DFT results

Formula & Symmetry & Case & Method & Remark & Computed smallest direct gap [eV] & experiment \\
\hline
tetragonal CaTiO$_3$ & P4mm & - & PBEsol & - & 2.890 & CaTiO3 (orthorhombic perovskite, Pnma): smallest direct gap 3.5 eV (Gamma-Gamma, approximate) \\
GeBi$_2$S$_2$Te$_2$ & - & 2D slab & HSE06 & - & 1.616 & - \\
tetragonal NaLaHf$_2$O$_6$ & I$\bar{4}$2m & - & BLYP & - & 3.749 & - \\
SnBrI & - & 2D slab & PBEsol & - & 2.576 & - \\
trigonal ordered GaSe$_{0.5}$S$_{0.5}$ & P3m1 & +2% [1$\bar{1}$00] uniaxial strain & HSE06@PBE & - & 1.672 & - \\
trigonal TiSnSe$_4$ & P3m1 & - & B3PW91 & doubtful: the step to a band edge, which was taken from another method's bands, may not hold here & 1.211 & - \\
orthorhombic MgSnO$_2$ & Imma & - & HSE06@PBE & - & 2.611 & - \\
monoclinic MgH$_4$O$_2$Cl$_2$ & C2/m & - & HSE06 & - & 6.908 & - \\
rhombohedral Mg$_3$Zn$_4$O$_7$ & R3m & R3m ordering, 14% unlike pairs & PBEsol & - & 1.088 & - \\
tetragonal Sc$_2$InN$_3$ & I4/mmm & -1.5% equibiaxial strain in (001) & GW (G₀W₀@PBEsol) & - & 1.684 & - \\
orthorhombic ordered AlSe$_{0.5}$S$_{0.5}$ & Pmn2$_1$ & - & GW (G₀W₀@PBE) & - & 2.672 & - \\
orthorhombic Ba$_2$TiSnO$_6$ & Pmm2 & under uniaxial strain of +1.5% in the [001] direction, other dimensions fixed & PBEsol & - & 2.127 & - \\
monoclinic ordered ScTa$_{0.5}$Nb$_{0.5}$O$_4$ & P2 & under uniaxial strain of +2.4% in the [100] direction, other dimensions fixed & HSE06 & - & 5.127 & - \\
HgZnTe2 & P-4m2 & - & PBEsol & doubtful: the gap is so narrow that the bands may be crossed or inverted & 0.143 & - \\
B3 BeS & - & - & GW (G₀W₀@PBE) & - & 7.271 & - \\
trigonal K$_3$As$_5$O$_9$ & P31m & - & r2SCAN & - & 3.555 & - \\